Simulation summary

| Compound | Symmetry | System | Functional | Remark | Highest zone-center phonon frequency [cm-1] |
|---|---|---|---|---|---|
| Y2Ni2Si | Immm | - | PET-OMat-S (machine-learned potential) | without LO-TO splitting | 330 |
| HgO | P3$_{2}$21, #154 | +2.4% [0001] uniaxial strain | DFT-LDA | without LO-TO splitting | 567 |
| ordered Si$_{0.5}$Sn$_{0.25}$Ge$_{0.25}$ | Cc, #9 | +2% [001] uniaxial strain | GGA-PBEsol | without LO-TO splitting | 466 |
| RhSbSe | P2$_{1}$3, #198 | - | GGA-PBEsol | without LO-TO splitting | 246 |
| MgY$_{2}$GeO$_{6}$ | R$\bar{3}$, #148 | - | SevenNet-l3i5 (machine-learned potential) | without LO-TO splitting | 687 |
| CrSnO2 | P63/mmc | +1.5% biaxial strain in the (11-20) plane | r²SCAN | without LO-TO splitting | 570 |
| Al$_{3}$NAs$_{2}$ | I$\bar{4}$m2, #119 | +3% (001) biaxial strain | GGA-PBEsol | without LO-TO splitting | 458 |
| In$_{7}$PAs$_{5}$Sb | R3m, #160 | - | GGA-PBEsol | without LO-TO splitting | 299 |
| ordered Sc$_{0.4}$In$_{0.6}$N | Imm2, #44 | - | GGA-PBEsol | without LO-TO splitting | 618 |
| Hf2Ti2Ru | R-3m | - | HISS | without LO-TO splitting | 279 |
| Pd$_{3}$Nb$_{2}$O$_{8}$ | P$\bar{1}$, #2 | in the Cu$_{3}$Nb$_{2}$O$_{8}$ lattice | r²SCAN | without LO-TO splitting | 828 |
| CdZn$_{2}$Ga | P4/mmm, #123 | - | PET-MAD-S 1.6 (machine-learned potential) | without LO-TO splitting | 223 |
| TaPt$_{2}$ | Cmcm, #63 | under +3% shear between [001] and [100] | GGA-PBEsol | without LO-TO splitting | 180 |
| Ba2PtAu | Amm2 | at 6 GPa | r²SCAN | without LO-TO splitting | 126 |
| La$_{3}$LuO$_{6}$ | P3m1, #156 | - | r²SCAN+D3(BJ) | without LO-TO splitting | 556 |
| CsLiSnF6 | P312 | - | SevenNet-0 (machine-learned potential) | without LO-TO splitting | 519 |
| LiCuGa$_{2}$Se$_{2}$S$_{2}$ | C2, #5 | - | GGA-PBEsol | without LO-TO splitting | 411 |
| MgZn3Se3Te | P3m1 | - | GGA-PBEsol | without LO-TO splitting | 302 |
| YNiNS | R$\bar{3}$m, #166 | - | r²SCAN+D3(BJ) | without LO-TO splitting | 601 |
| CaNiAgSi$_{2}$ | I$\bar{4}$m2, #119 | in the CaNiCuSi$_{2}$ lattice | r²SCAN | without LO-TO splitting | 482 |
| CsCaLaCl$_{6}$ | P312, #149 | - | r²SCAN | without LO-TO splitting | 247 |
| CoNi$_{2}$Ge$_{3}$ | P4/mmm, #123 | - | r²SCAN | without LO-TO splitting | 218 |
| Ti$_{3}$SiGe$_{4}$ | Amm2, #38 | in the Sn$_{3}$SiGe$_{4}$ lattice | GGA-PBEsol | without LO-TO splitting | 315 |
| FrBrCl | C2/m, #12 | P = 3 GPa | r²SCAN | without LO-TO splitting | 256 |
| YZrF$_{6}$ | Fm$\bar{3}$m, #225 | +1% [110] uniaxial strain | PET-OMAD-S (machine-learned potential) | without LO-TO splitting | 572 |
| VSeCl | C2/m | - | rVV10 | without LO-TO splitting | 363 |
| SnCdTe$_{2}$ | P3m1, #156 | +3% (0001) biaxial strain | rVV10 | without LO-TO splitting | 156 |
| RuZn2 | P4/mmm | - | MACE-MPA-0 (machine-learned potential) | without LO-TO splitting | 268 |
| SrHfAu$_{2}$ | P4/mmm, #123 | - | SevenNet-l3i5 (machine-learned potential) | without LO-TO splitting | 138 |
| Ag2CO3 | P21/m | at 10 GPa | r²SCAN | without LO-TO splitting | 1573 |
| CaPd$_{2}$AgZn$_{2}$ | P$\bar{3}$m1, #164 | - | BEEF-vdW | without LO-TO splitting | 180 |
| Zn$_{4}$SSe$_{2}$Te | Pmm2, #25 | - | Stillinger-Weber (force field) | without LO-TO splitting | 428 |